Simulation summary

* YZn9Zr2 in No. 12, scandium atom occupying a zirconium lattice site (Sc_{Zr}), 1/6 substitution: DFT-HSE06 substitution energy E_sub -0.09 eV
* Ba2O6PdY in No. 225, lanthanum atom occupying an yttrium lattice site (La_{Y}), 1/4 substitution: DFT-PBEsol substitution energy E_sub 1.02 eV
* Co4MoTi5 in No. 123, hafnium atom occupying a titanium lattice site (Hf_{Ti}) (site 2 of 3), 1/20 substitution: N12 (remark: doubtful: it includes the strain energy of another functional's geometry) substitution energy E_sub -0.01 eV
* Zr5Sn3P in P63/mcm, Pb substituting for Sn, 1 in 12: DFT-r2SCAN substitution energy E_sub 0.61 eV
* Au2Nb in No. 191, antimony atom occupying a gold lattice site (Sb_{Au}), 1/18 substitution: MACE-MPA-0 (machine-learned potential) substitution energy E_sub 0.76 eV
* C2N3V2W3 in No. 156, sulfur atom occupying a nitrogen lattice site (S_{N}) (next to 6 W), 1/12 substitution: BEEF-vdW (remark: doubtful: it includes the strain energy of another functional's geometry) substitution energy E_sub 2.81 eV
* CV2 in No. 164, indium atom occupying a vanadium lattice site (In_{V}), 1/18 substitution: DFT-HSE06 substitution energy E_sub 3.65 eV
* CoGePd in No. 189, iron atom occupying a cobalt lattice site (Fe_{Co}), 1/9 substitution: DFT-HSE06 (remark: not the ground state; doubtful: the cell isn't fully relaxed) substitution energy E_sub -0.30 eV
* tantalum monophosphide in No. 109, arsenic atom occupying a phosphorus lattice site (As_{P}), 1/18 substitution: DFT-HSE06 (remark: doubtful: it includes the strain energy of another functional's geometry) substitution energy E_sub 0.86 eV
* 4H-ZnS in P63mc, Te substituting for S (site 1 of 2), 1 in 16: DFT-PBEsol substitution energy E_sub 1.40 eV
* AlMnSi in No. 129, lead atom occupying an aluminum lattice site (Pb_{Al}), 1/8 substitution: PET-OMat-S (machine-learned potential) substitution energy E_sub 2.02 eV
* AsIn2Sb in No. 6, phosphorus atom occupying an antimony lattice site (P_{Sb}) (site 3 of 3), 1/6 substitution: DFT-PBEsol substitution energy E_sub -0.24 eV